Computed values

1. hydrogen interstitial (H_i) in amorphous InGaZnO₄, charge -1, as a hydroxyl whose O is bonded to Ga at 1.90 Å, In at 2.32 Å, with the next O 1.9 Å from H: DFT-r2SCAN (remark: a learned potential made the glass; this method's wavenumbers just missed their lab check) harmonic O–H stretch wavenumber 3390 cm-1, d(O–H) 0.982 Å, net Bader charge of H 0.60 e